Calculated properties

* SrPd4P6 (C2/c): r²SCAN average QTAIM atomic volume of Sr 17.4 Å³, average QTAIM atomic volume of Pd 18.0 Å³, average QTAIM atomic volume of P 17.0 Å³